Calculated properties

Calculations on an O atom (bonded to 3 Al at 1.77 to 1.88 Å; 4.1 Å from the defect's centre; 3.7 Å into the amorphous Al2O3 from the interface) at an O vacancy with added 2 F (charge 0; 2.4 Å into the amorphous Al2O3 from the interface) in a stack of amorphous InGaZnO4 capped with amorphous Al2O3 with HSE06 ΔSCF (remark: atoms' shifts narrowly missed their lab check; one small model of the interface) yield an O 1s core-level shift relative to the same atom in the defect-free structure of 0.51 eV.
Calculations on an isolated slab with 6 metal-atom layers built from bulk P21/c ZrO2 in the (-111) orientation (2×1 cell, bare, doped with 2 Al for Zr and 1 O vacancy per 89 Å² cell, dopants in the second cation layer) with r2SCAN on r2SCAN+rVV10 geometries (remark: not checked against measurements) yield an energy to dissolve Al from α-alumina, with the displaced host cations forming monoclinic ZrO2 of 1.408 eV per Al and a change in the vacuum level difference across the slab relative to the undoped slab (surface closer to the dopants minus surface farther away) of -0.21 eV.
With HSE06 on r2SCAN geometries, we obtain for an In atom (bonded to 6 O at 2.08 to 2.27 Å) in amorphous In-Ga-Zn oxide (In:Ga:Zn = 2:1:3) (defect-free, quenched sample 5) (remark: such values missed their lab check, which had only other elements; a learned potential made the glass) a C_Q(¹¹⁵In) of 210 MHz.
Calculations on the reaction of In(CH3)2(NH2) with NH3 to form In(CH3)(NH2)2 and CH4 in the gas phase with PW6B95-D3(BJ)//ωB97X-D3(BJ) (remark: the same calculation in ωB97M-V missed its lab check on activation energies) yield an enthalpic barrier at 298 K from infinitely separated reactants along the singlet reaction path of 92.2 kJ mol⁻¹.